First-principles data

When Cs2UO4 (space group Pbam, #55) is calculated with r2SCAN+rVV10, the V/N is 21 Å³/atom.
When the (10-11) surface of CoPt2B2 (space group R-3m, #166) is calculated with r2SCAN, the surface energy γ is 0.8 J/m².
When SrCdPF (space group P4/nmm, #129) is calculated with r2SCAN+rVV10, the formation enthalpy is -2.0 eV/atom.
When the (02-21) surface of BiSe2 (space group P-3m1, #164) is calculated with r2SCAN+rVV10, the surface energy γ is 0.2 J/m².
We ran r2SCAN on HfAu3 (space group I4/mmm, #139) and found that its rigidity modulus is 42 GPa and its elastic modulus (E) is 117 GPa.
When Li2SrBr4 (space group Imma, #74) is calculated with r2SCAN+U ΔSCF, the Stokes shift ΔS of Eu²⁺ is 0.36 eV.
When TaIr4Ga3 (space group I4/mmm) is calculated with PBEsol, the rigidity modulus is 86 GPa and the elastic modulus (E) is 232 GPa.
When KTa4BTe4 (space group Ima2) is calculated with r2SCAN, the V/N is 27 Å³/atom.
We ran r2SCAN+D4 on the (10-1) surface of Ge2P2Se6 (space group P2_1/c, #14) and found that its surface energy γ is 0.2 J/m².
When NiIr (space group I4_1/amd, #141) is calculated with r2SCAN, the rigidity modulus is 144 GPa and the elastic modulus (E) is 370 GPa.
When NaSn2I3Br2 (space group Cmcm) is calculated with r2SCAN, the calculated band gap E_g is 1.6 eV.
When the (001) surface of Ra2Ba2O(O2)3 (space group P4/nmm, #129) is calculated with HSE06, as a correction to r2SCAN, the HSE06 ionization potential of the most stable surface is 4.33 eV and the E_vac − E_C (HSE06) is 1.25 eV.
When the (11-20) surface of NiGa3 (space group P-3m1, #164) (non-spin-polarized) is calculated with r2SCAN, the surface energy γ is 1.1 J/m².
We ran revTPSS on NaAuIn3Pb (space group Cmcm, #63) and found that its net magnetic moment μ is 0.0 μB per atom.
We ran r2SCAN on the (10-1) surface of Sb4OS3Br4 (space group P1, #1) and found that its surface energy γ is 0.1 J/m².
When NaGe3P3 (space group Pnma, #62) is calculated with r2SCAN+rVV10, the formation enthalpy is -0.2 eV/atom.
We ran r2SCAN on CuPt-ordered In0.5Ga0.5As (space group R3m, #160) and found that its rigidity modulus is 36 GPa and its elastic modulus (E) is 90 GPa.
When Ni6In4SnBi3 (space group R3m) is calculated with r2SCAN, the bulk modulus is 50 GPa.
We ran RPBE on the (101) surface of Ni4Zn3Ga (space group I4/mmm, #139) (remark: relaxed again to a volume 9% larger than its try's) and found that its H adsorption energy (RPBE) is -0.40 eV, its DFT-RPBE CH3 adsorption energy is 1.17 eV and its H adsorption energy minus CH3 adsorption energy (RPBE) is -1.57 eV.
We ran r2SCAN on Hf5Hg3N3 (space group P3m1, #156) and found that its formation enthalpy is -1.1 eV/atom.
When MgCd3Sb8Si2Br16 (space group P-3m1, #164) is calculated with HSE06, the calculated band gap E_g is 0.8 eV.
When the (13-1) surface of Sr3WO6 (space group Cc, #9) is calculated with r2SCAN (remark: perhaps lowered by a distortion), the surface energy γ is 1.0 J/m².
When Nb12InPbSi4C6 (space group P-6, #174) is calculated with r2SCAN, the net magnetic moment μ is 0.0 μB per atom.
When Mn4Sb2O9 (space group P-1, #2) is calculated with r2SCAN+U, the calculated smallest direct gap is 0.82 eV and the calculated band gap in the presence of spin-orbit coupling is 0.82 eV.
When the (0001) surface of V8Ge5C4 (space group P-6m2) is calculated with r2SCAN, the work function Φ is 5.5 eV.
When Ba2Sc8Pd7Sb8S2 (space group P-4m2, #115) is calculated with r2SCAN, the crystallographic density D_x is 6.37 g/cm^3, the energy relative to competing phases is 35 meV/atom, the cohesive energy of the solid is 4.68 eV/atom and the electronic density of states at the Fermi level N(E_F) is 0.08 per eV per atom.
We ran r2SCAN on the (013) surface of FeNiP (space group Pnma, #62) and found that its work function Φ is 4.6 eV.
When Li2Al2GeTe6 (space group I-42d, #122) is calculated with r2SCAN+rVV10, the V/N is 31 Å³/atom.
We ran r2SCAN on Ta3VP4 (space group P63/mmc) and found that its V/N is 15 Å³/atom.
When Ru2TaSb (space group I4/mmm, #139) is calculated with PBEsol, the net magnetic moment μ is 0.0 μB per atom.
When the (331) surface of TbCu4Cd (space group F-43m, #216) is calculated with r2SCAN, the surface energy γ is 1.6 J/m².
We ran r2SCAN on Pt3AgSn6 (space group I4/mmm, #139) and found that its formation enthalpy is -0.3 eV/atom.